Calculated properties

According to BEEF-vdW, Sr₃Lu₄O₉ (space group R32) has an electron band mass of 0.44 m_0.
According to DFT (LDA), Ge4SSe3 (space group Cmc21) has an electron band mass of 0.23 m_0.
According to r²SCAN+D3(BJ), an isolated sheet of ordered In₀.₅Ga₀.₅Se (space group Pmma) (1L) has an electron band mass of 0.18 m_0.
At the hybrid DFT (HSE06) level, K₂HfH₆ (space group P6̄2m) shows an electron band mass of 1.37 m_0.
According to r²SCAN+D3(BJ)+SOC, ordered RhAsTe₀.₅Se₀.₅ (space group P2₁) has an electron band mass of 0.39 m_0.
According to DFT (LDA), an isolated sheet of SnPS₃ (space group R3̄) (3 ML) (remark: doubtful: the result may have an error that comes from the set-up or the analysis) has an electron band mass of 1.53 m_0.
According to rev-vdW-DF2, ordered Al₀.₆₂₅In₀.₁₂₅Ga₀.₂₅Te₀.₅Se₀.₅ (space group Pm) has an electron band mass of 0.12 m_0.
At the DFT (r2SCAN) level, ScIn₂N₃ (space group P3̄m1) shows an electron band mass of 0.18 m_0.
At the DFT (PBEsol) level, BaMnAs₂O₈ (space group C2/m) (remark: not the ground state; doubtful) shows an electron band mass of 1.44 m_0.
At the DFT (PBEsol) level, ordered Cs₁.₅K₁.₅H₂F (space group C2) (remark: doubtful) shows an electron band mass of 0.81 m_0.
At the rVV10 level, an isolated sheet of ordered InTe₀.₂₅Se₀.₃₇₅S₀.₃₇₅ (space group Cm) (2 ML) shows an electron band mass of 0.16 m_0.
According to DFT (r2SCAN), ordered Hg₀.₄Mg₀.₆S₀.₂Te₀.₄Se₀.₄ (space group Pm) (remark: doubtful: the gap is so narrow that the bands may be inverted) has an electron band mass of 0.08 m_0.